Computed values

Rb6SbO5Cl [F-43m] by r2SCAN+rVV10 (remark: has imaginary modes) => phonon ω_min (imaginary modes negative) -44 1/cm, frequency of the highest phonon mode 735 1/cm, highest zone-center longitudinal optical phonon frequency 734 1/cm
NbPt [Pmma] by r2SCAN => lattice vibrational free energy at 50 K 27 meV/atom, lattice vibrational free energy at 100 K 23 meV/atom, lattice vibrational free energy at 200 K 3 meV/atom, lattice vibrational free energy at 298 K -29 meV/atom, lattice vibrational free energy at 600 K -169 meV/atom, lattice vibrational free energy at 1000 K -414 meV/atom
BaCdP2O7 [P-1, #2], electron transport by HSE06+SOC => highest power factor normalised by the relaxation time at 300 K 3.2 ×10¹⁰ W/(m K² s), highest power factor normalised by the relaxation time at 600 K 9.1 ×10¹⁰ W/(m K² s), highest power factor normalised by the relaxation time at 900 K 16 ×10¹⁰ W/(m K² s)
BaSrAs6 [Cm, #8] by r2SCAN+SOC (remark: The undoped crystal's own electrons and holes change the coefficient by 10 μV/K or more up to 10²⁰ per cm³ at 300 K, up to 10²⁰ at 600 K and up to 10²⁰ at 900 K, and the second set's often at heavier doping and lower temperature too. Those values, of which some even have their sign reversed, hang on the overlap, and on giving electrons and holes the same relaxation time. r2SCAN can close a real gap. HSE06 gives these bands a gap of 0.03 eV) => undoped thermopower at 300 K with ∇T along the direction of best electrical conduction 21 μV/K, undoped thermopower at 600 K with ∇T along the direction of best electrical conduction 16 μV/K, undoped thermopower at 900 K with ∇T along the direction of best electrical conduction 4 μV/K, undoped Seebeck coefficient along the second-best conducting direction at 300 K 2 μV/K, undoped Seebeck coefficient along the second-best conducting direction at 600 K 1 μV/K, undoped Seebeck coefficient along the second-best conducting direction at 900 K 2 μV/K
IrWO6 [P21/c, #14] by r2SCAN => Ir a-axis RMS displacement at 298 K 0.052 angstrom, rms displacement of Ir along the b axis at 298 K 0.052 angstrom, √⟨u_c²⟩ of Ir at 298 K 0.055 angstrom, W a-axis RMS displacement at 298 K 0.062 angstrom, rms displacement of W along the b axis at 298 K 0.061 angstrom, √⟨u_c²⟩ of W at 298 K 0.064 angstrom
MnTe2O5 [Pbcn] by r2SCAN+U => elastic compliance S11 at 0 K 17.3 1/TPa, elastic compliance S22 at 0 K 12.1 1/TPa, elastic compliance S33 at 0 K 21.4 1/TPa, elastic compliance S12 at 0 K -1.81 1/TPa, elastic compliance S13 at 0 K -10.6 1/TPa, elastic compliance S23 at 0 K -4.36 1/TPa
CuRhF6 [R-3, #148] by r2SCAN => frequency of the highest phonon mode 643 1/cm, highest zone-center longitudinal optical phonon frequency 643 1/cm, mean phonon frequency 308 1/cm, T_D derived from the average phonon frequency 591 K, largest frequency gap in the phonon band structure 28 1/cm, zero-point energy 57.3 meV/atom
ZrV2Se4 [Cm] by r2SCAN and PBEsol+U => second-order elastic constant C46 8.4 GPa
BaP3 [P21/c, #14], at 600 K by r2SCAN+rVV10 => lattice thermal conductivity along the a axis within a single 100 nm grain 0.82 W/(m K), κ_L along b in a single 100 nm grain 0.68 W/(m K), κ_L along c in a single 100 nm grain 0.91 W/(m K)
Rb2CuVS4 [Fddd], at 600 K by r2SCAN+rVV10 => lattice thermal conductivity along the a axis within a single 100 nm grain 1.1 W/(m K), κ_L along b in a single 100 nm grain 0.41 W/(m K), κ_L along c in a single 100 nm grain 0.30 W/(m K)
ZrTi2Ni2Pd2As4 [Pm], holes by r2SCAN+SOC (remark: The undoped crystal's own electrons and holes change the coefficient by 10 μV/K or more up to 10²⁰ per cm³ at 300 K, up to 10²¹ at 600 K and up to 10²¹ at 900 K, and the second set's often at heavier doping and lower temperature too. Those values, of which some even have their sign reversed, hang on the overlap, and on giving electrons and holes the same relaxation time. r2SCAN can close a real gap. HSE06 gives these bands no gap) => highest power factor normalised by the relaxation time at 300 K 6.2 ×10¹⁰ W/(m K² s), highest power factor normalised by the relaxation time at 600 K 4.8 ×10¹⁰ W/(m K² s), highest power factor normalised by the relaxation time at 900 K 2.2 ×10¹⁰ W/(m K² s)
La2YAgS5 [Cmc21], at 300 K by r2SCAN => frequency ω at which the normalized cumulative κ_L reaches 50% 72 1/cm, frequency ω at which the normalized cumulative κ_L reaches 90% 142 1/cm
KZnAs [P-6m2, #187], at 300 K by r2SCAN+rVV10 => median mean free path of heat carriers 25 nm, v_median of heat-carrying phonons 2.7 km/s, median lifetime of the phonons responsible for heat conduction 9.0 ps
MnAlSi [I4mm, #107], at 600 K by r2SCAN => lattice thermal conductivity along the a axis within a single 100 nm grain 14 W/(m K), κ_L along b in a single 100 nm grain 14 W/(m K), κ_L along c in a single 100 nm grain 13 W/(m K)
β-PtO2 [Pnnm, #58], at 300 K by r2SCAN => lattice thermal conductivity 120 W/(m K), κ_L (isotopically pure) 130 W/(m K), lattice thermal conductivity κ_L for 100 nm grains 46 W/(m K), lattice thermal diffusivity 46 mm²/s, C_V per unit volume 2.71 MJ/(m³ K), heat-capacity-weighted mean anharmonic linewidth relative to frequency (%) 0.27
CaCu(SeO3)2 [C2/c, #15], at 600 K by r2SCAN => median velocity of phonons carrying heat along the best-conducting direction 1.9 km/s, τ_median of heat carriers along the axis of largest κ 1.9 ps
ZnAu2F8 [P21/c, #14], p-type carriers by r2SCAN+SOC (remark: The holes are so heavy that they may hop rather than move in bands, which the calculation assumes) => 900 K Seebeck coefficient when doped to 1e+18 carriers per cubic centimeter 874 μV/K, 900 K Seebeck coefficient when doped to 1e+19 carriers per cubic centimeter 675 μV/K, 900 K Seebeck coefficient when doped to 1e+20 carriers per cubic centimeter 477 μV/K, 900 K Seebeck coefficient when doped to 1e+21 carriers per cubic centimeter 277 μV/K
NiSnO3 [R3c, #161] by r2SCAN+U => lattice vibrational free energy at 50 K 68 meV/atom, lattice vibrational free energy at 100 K 67 meV/atom, lattice vibrational free energy at 200 K 59 meV/atom, lattice vibrational free energy at 298 K 45 meV/atom, lattice vibrational free energy at 600 K -36 meV/atom, lattice vibrational free energy at 1000 K -198 meV/atom
KP4N7 [Pnma, #62] by r2SCAN => electronic dielectric constant 3.84, ionic permittivity 4.67, refr. index 1.96, n_max − n_min 0.018, reflectivity below the band gap 0.105, clamped-ion polarisability 16.4 Å³ per formula unit
YCoO3 [Pnma] by r2SCAN+U => electronic dielectric constant 6.44, ionic permittivity 9.22, refr. index 2.54, n_max − n_min 0.060, reflectivity below the band gap 0.189, clamped-ion polarisability 7.89 Å³ per formula unit
Am2Ge2O7 [Fd-3m, #227] by r2SCAN (remark: without LO-TO splitting) => highest optical phonon frequency at Γ 689 1/cm
Ag3AsSe4 [I-42m, #121], electron transport by r2SCAN+SOC (remark: The undoped crystal's own electrons and holes change the coefficient by 10 μV/K or more up to 10¹⁸ per cm³ at 300 K, up to 10¹⁹ at 600 K and up to 10²⁰ at 900 K, and the second set's often at heavier doping and lower temperature too. Those values hang on the gap, and on giving electrons and holes the same relaxation time. r2SCAN usually makes a gap too narrow. HSE06 gives these bands a gap of 0.56 eV) => highest power factor normalised by the relaxation time at 300 K 4.2 ×10¹⁰ W/(m K² s), highest power factor normalised by the relaxation time at 600 K 14 ×10¹⁰ W/(m K² s), highest power factor normalised by the relaxation time at 900 K 25 ×10¹⁰ W/(m K² s)
GdBiO4 [C2/c], at 600 K by r2SCAN => frequency ω at which the normalized cumulative κ_L of 100 nm grains reaches 50% 68 1/cm, frequency ω at which the normalized cumulative κ_L of 100 nm grains reaches 90% 341 1/cm
K2MgMo2O8·2H2O [P-1, #2], at 300 K by r2SCAN => κ_ph ∥ a 2.0 W/(m K), b-axis lattice thermal conductivity 1.7 W/(m K), lattice thermal conductivity along the c axis 1.6 W/(m K)